## orthorhombic AlNiV (Cmcm), (010) surface, sites: 1
RPA, on RPBE's structures results
adsorption energy of OH in the random phase approximation: -0.67 eV

## hexagonal InRhPr (P-62m), (0001) surface
RPA, on RPBE's structures results
adsorption energy of OH in the random phase approximation: -1.81 eV
RPA adsorption energy of O: -2.01 eV
E_ads(O) − E_ads(OH) (RPA): -0.19 eV

## tetragonal SnPd5P (P4/mmm), (112) surface
RPA, on RPBE's structures results
adsorption energy of OH in the random phase approximation: 0.33 eV

## hexagonal In3Rh2Sc3 (P-62m), (10-10) surface
RPA, on RPBE's structures results
adsorption energy of OH in the random phase approximation: -2.24 eV
RPA adsorption energy of O: -2.17 eV
E_ads(O) − E_ads(OH) (RPA): 0.07 eV